Calculated properties

Calculations on Ti2CrCoIr2Ga2 (space group P-4m2) with r²SCAN yield a mean Bader basin volume (Ti) of 9.2 Å³, a mean Bader basin volume (Cr) of 11.8 Å³, a mean Bader basin volume (Co) of 12.4 Å³, a mean Bader basin volume (Ir) of 21.8 Å³ and a mean Bader basin volume (Ga) of 12.3 Å³.
With r²SCAN, we obtain for YRh4Sn3 (space group R-3m) a mean Bader basin volume (Y) of 14.2 Å³, a mean Bader basin volume (Rh) of 19.2 Å³ and a mean Bader basin volume (Sn) of 17.3 Å³.
Calculations on AgInSnSe4 (space group I-4) with r2SCAN+rVV10 yield a mean Bader basin volume (Ag) of 23.4 Å³, a mean Bader basin volume (In) of 21.0 Å³, a mean Bader basin volume (Sn) of 21.3 Å³ and a mean Bader basin volume (Se) of 32.2 Å³.
Calculations on Ag3Pd3Se8 (space group R-3m) with r²SCAN yield a mean Bader basin volume (Ag) of 21.6 Å³, a mean Bader basin volume (Pd) of 16.0 Å³ and a mean Bader basin volume (Se) of 25.5 Å³.
Calculations on YPtSn (space group Pnma) with r²SCAN yield a mean Bader basin volume (Y) of 15.6 Å³, a mean Bader basin volume (Pt) of 27.9 Å³ and a mean Bader basin volume (Sn) of 22.0 Å³.
With r2SCAN+rVV10, we obtain for C16H12Cl3FeN2O2 (space group P-1) a mean Bader basin volume (N) of 12.4 Å³, a mean Bader basin volume (H) of 6.4 Å³, a mean Bader basin volume (Fe) of 8.5 Å³, a mean Bader basin volume (C) of 9.4 Å³, a mean Bader basin volume (O) of 13.5 Å³ and a mean Bader basin volume (Cl) of 32.2 Å³.
Calculations on La3AuIn2 (space group P4/mmm) with r²SCAN yield a mean Bader basin volume (La) of 25.1 Å³, a mean Bader basin volume (Au) of 31.0 Å³ and a mean Bader basin volume (In) of 35.3 Å³.
Calculations on Ba4Nb2O9 (space group P-3m1) with r²SCAN yield a mean Bader basin volume (Ba) of 24.9 Å³, a mean Bader basin volume (Nb) of 9.2 Å³ and a mean Bader basin volume (O) of 15.2 Å³.
With r²SCAN, we obtain for Sc3Co7Ga2 (space group R-3m) a mean Bader basin volume (Sc) of 10.9 Å³, a mean Bader basin volume (Co) of 14.8 Å³ and a mean Bader basin volume (Ga) of 14.5 Å³.
With r2SCAN+rVV10, we obtain for Cs2Ag2VTe4 (space group C222) a mean Bader basin volume (Cs) of 38.6 Å³, a mean Bader basin volume (Ag) of 24.3 Å³, a mean Bader basin volume (V) of 12.9 Å³ and a mean Bader basin volume (Te) of 44.1 Å³.
Calculations on Rb2Cr4O13 (space group P2_1/c) with r²SCAN yield a mean Bader basin volume (Rb) of 25.6 Å³, a mean Bader basin volume (Cr) of 7.3 Å³ and a mean Bader basin volume (O) of 18.1 Å³.
With r²SCAN, we obtain for copper(I) tetracyanoborate (space group P-43m) a mean Bader basin volume (Cu) of 13.9 Å³, a mean Bader basin volume (B) of 2.0 Å³, a mean Bader basin volume (C) of 13.1 Å³ and a mean Bader basin volume (N) of 22.0 Å³.